formula	symmetry	case	theory	remark	result	lab value
Zr2TiCu	-	(110) film, about 11 Å thick, with Ag for the outermost Cu	DFT-PBEsol	-	work function φ 4.00 eV	-
CuPt6Fe	No. 225	Fe_{Cu}⁰, 32-atom cell, from the pure elements	DFT-PBEsol	not the ground state	energy of formation -0.50 eV	-
InLi2SbSe4	No. 119	(100) face, 13.9 Å film	PET-MAD-S 1.6 (machine-learned potential)	-	E_surf 0.25 J m-2	-
Al2NbTi5C4	No. 156	Ti_{Al}⁰ (next to 6 Al, 3 Nb and 3 Ti), 48-atom cell, from the pure elements	r²SCAN+D3(BJ)	-	energy of formation 1.09 eV	-
Au2NiMg4	No. 166	(10-10) face, 6.4 Å film	rMS-RPBEl	doubtful: it includes the strain energy of another functional's geometry	E_surf 1.10 J m-2	-
MnMgRbCl6	No. 5	-	DFT-PBEsol	-	bulk modulus B 18 GPa	-
MoWTa2	No. 225	W_{Ta}⁰, 32-atom cell, from the pure elements	r²SCAN+SOC	-	energy of formation 0.06 eV	-
Y5Bi4Se	I4/m	-	SevenNet-l3i5 (machine-learned potential)	-	volume per atom 30.4 A^3/atom	-
tetragonal BaTiO3	P4mm	Lu substituting for Ba, 1 in 8	DFT-HSE06	-	calculated widest band gap in the vicinity of the Fermi level 3.460 eV; calculated E_LUMO − E_HOMO 0.000 eV	undoped BaTiO3 (tetragonal, P4mm): band gap = 3.3 eV
MnSe2O5	No. 15	(001) face, 5.1 Å film	r²SCAN+rVV10	-	ionization potential 5.26 eV	-
Pd6Y2P3	No. 157	Hf_{Y}, 1 in 6	DFT-r2SCAN	-	unit-cell edge length a 7.216 angstrom; length of lattice vector c 4.115 angstrom; ⟨d⟩ from the doped site to its 15 NNs 3.078 angstrom; per-atom volume change ΔV/V_0 -1.003 %	-
elpasolite-type FeLiK2F6	-	Vac_{Fe}⁰, 40-atom cell	r²SCAN+rVV10	-	total magnetic moment per cell 12 Bohr magnetons; maximum site-projected spin moment 3.373 Bohr magnetons	-